Within HSE06+BSE, RbKBaSrBr<sub>6</sub> (R3) (same cell size and shape as RbKBaSrI<sub>6</sub>) is found to have an E<sub>B</sub> of the lowest-lying direct exciton of 1.102 eV, a lowest dipole-allowed exciton energy of 4.108 eV and a n(589 nm) with excitonic effects of 1.774.
ScAl5N6 (P31m) was studied in HSE06+BSE, where its E<sub>B</sub> of the lowest-lying direct exciton equals 0.408 eV, its lowest dipole-allowed exciton energy equals 4.807 eV and its n(589 nm) with excitonic effects equals 2.273.
Within HSE06+BSE, Hf<sub>3</sub>TiO<sub>8</sub> (Immm) (same cell size and shape as Hf<sub>3</sub>SiO<sub>8</sub>) is found to have an E<sub>B</sub> of the lowest-lying direct exciton of 0.667 eV and a n(589 nm) with excitonic effects of 2.225.
HfZrGe<sub>2</sub>O<sub>8</sub> (Cm) (same cell size and shape as HfTiGe<sub>2</sub>O<sub>8</sub>) was studied in HSE06+BSE, where its E<sub>B</sub> of the lowest-lying direct exciton equals 0.937 eV, its lowest dipole-allowed exciton energy equals 5.387 eV and its n(589 nm) with excitonic effects equals 1.987.
AgTl<sub>2</sub>GaF<sub>6</sub> (P-3m1) was studied in HSE06+BSE, where its E<sub>B</sub> of the lowest-lying direct exciton equals 2.091 eV and its n(589 nm) with excitonic effects equals 1.828.
ZrSiO<sub>4</sub> (zirconium silicate) (I4<sub>1</sub>/amd) (biaxially strained by +1.5% in the (110) plane) was studied in HSE06+BSE, where its E<sub>B</sub> of the lowest-lying direct exciton equals 0.893 eV, its lowest dipole-allowed exciton energy equals 5.753 eV and its n(589 nm) with excitonic effects equals 2.046. When unstrained ZrSiO4 (zircon, I41/amd) is measured, the refractive index is 1.97 (approximate mean index).
NaBr (sodium bromide) (P4<sub>2</sub>/mnm) was studied in HSE06+BSE, where its E<sub>B</sub> of the lowest-lying direct exciton equals 1.228 eV, its lowest dipole-allowed exciton energy equals 4.197 eV and its n(589 nm) with excitonic effects equals 1.748. Experimentally, NaBr (B1, Fm-3m) has a refractive index of 1.6412 (at 589 nm). Experimentally, NaBr (Fm-3m) has an exciton binding energy of 0.4 eV.
CsC2O2 (C2/m) was studied in HSE06+BSE, where its E<sub>B</sub> of the lowest-lying direct exciton equals 3.095 eV.
Within HSE06+BSE, CaNbNO<sub>2</sub> (P4mm) is found to have an E<sub>B</sub> of the lowest-lying direct exciton of 0.552 eV, a lowest dipole-allowed exciton energy of 2.791 eV and a n(589 nm) with excitonic effects of 2.272.
Within HSE06+BSE, Ca<sub>2</sub>TeF<sub>2</sub> (I4/mmm) is found to have an E<sub>B</sub> of the lowest-lying direct exciton of 0.496 eV and a n(589 nm) with excitonic effects of 2.639.
Within G0W0+BSE, Sc<sub>2</sub>SiGeO<sub>7</sub> (Cm) is found to have an E<sub>B</sub> of the lowest-lying direct exciton of 1.106 eV, a lowest dipole-allowed exciton energy of 6.648 eV and a n(589 nm) with excitonic effects of 1.855.
Within HSE06+BSE, CaO (calcium oxide) is found to have an E<sub>B</sub> of the lowest-lying direct exciton of 0.482 eV, a lowest dipole-allowed exciton energy of 5.153 eV and a n(589 nm) with excitonic effects of 2.024. Measurements on it find a refractive index of 1.84 (lime, cubic, at 589 nm).
cristobalite-type PNO (I2<sub>1</sub>2<sub>1</sub>2<sub>1</sub>) was studied in HSE06+BSE, where its E<sub>B</sub> of the lowest-lying direct exciton equals 0.996 eV, its lowest dipole-allowed exciton energy equals 6.229 eV and its n(589 nm) with excitonic effects equals 1.867.
RbBrF2 (P63/mmc) (+1.5% shear strain between [0001] and [1-100]) was studied in HSE06+BSE, where its E<sub>B</sub> of the lowest-lying direct exciton equals 3.674 eV and its lowest dipole-allowed exciton energy equals 3.072 eV.
Within HSE06+BSE, CuAuAl2O4 (P-6m2) (1 + 1 superlattice) is found to have an E<sub>B</sub> of the lowest-lying direct exciton of 0.287 eV, a lowest dipole-allowed exciton energy of 2.827 eV and a n(589 nm) with excitonic effects of 3.043.
Rb3Cl2Br (P-3m1) was studied in HSE06+BSE, where its E<sub>B</sub> of the lowest-lying direct exciton equals 1.039 eV, its lowest dipole-allowed exciton energy equals 4.577 eV and its n(589 nm) with excitonic effects equals 1.720.